DFT results

| Crystal | System | Method | Remark | Result |
|---|---|---|---|---|
| As vacancy near the interface of pseudomorphic In0.5Ga0.5P on GaAs(001) | 7.7 Å deep in GaAs, measured from interface 1, 4-fold coordinated by Ga | DFT-HSE06 | one site in one model; a metastable level; the defect moves or rebonds away from this site; not converged with the cell's size; this method missed its lab check | defect level above the GaAs VBM for a change of charge from -2 to -3 with atoms frozen in the initial-state geometry 1.00 eV; Franck-Condon shift in the final state of the -2 → -3 charge transition 0.28 eV; defect level above the GaAs VBM for a change of charge from -3 to -2 with atoms frozen in the initial-state geometry 0.57 eV; Franck-Condon shift in the final state of the -3 → -2 charge transition 0.15 eV; mass-weighted displacement ΔQ between charge states -2 and -3 3.3 amu^½ Å |
| an As vacancy near the interface of HfO2 on Ga-terminated GaAs(001) | 7.6 Å into the GaAs from interface 1, the upper cation-terminated (001) face of GaAs against HfO2, at a site bonded to 4 Ga | DFT-HSE06 | one site in one model; a metastable level; this method missed its lab check; includes rebonding | defect level above the GaAs VBM for a change of charge from 0 to -1 with atoms frozen in the initial-state geometry 1.13 eV; Franck-Condon shift in the final state of the 0 → -1 charge transition 0.60 eV; defect level above the GaAs VBM for a change of charge from -1 to 0 with atoms frozen in the initial-state geometry 0.04 eV; Franck-Condon shift in the final state of the -1 → 0 charge transition 0.49 eV; mass-weighted displacement ΔQ between charge states 0 and -1 11.0 amu^½ Å |